{"formula": "Ni3Sb2Te2", "sg": "Cm", "xc": "r2SCAN meta-GGA", "formation energy [eV/atom]": -0.2}
{"formula": "NaLi4Ag3F12", "sg": "Im-3", "xc": "r2SCAN meta-GGA", "formation energy [eV/atom]": -2.2}
{"formula": "CaYIn6", "sg": "P4/mmm", "xc": "r2SCAN meta-GGA", "formation energy [eV/atom]": -0.5}
{"formula": "Nb2Pd3Se8", "sg": "Pbam", "xc": "r2SCAN meta-GGA", "formation energy [eV/atom]": -0.7}